DFT results

Formula; Space group; Method; Mean K Bader volume [Å³]; Mean V Bader volume [Å³]; Mean Te Bader volume [Å³]; Mean O Bader volume [Å³]
VK2Te3O12; R-3m; DFT (r2SCAN); 22.4; 6.7; 8.5; 14.6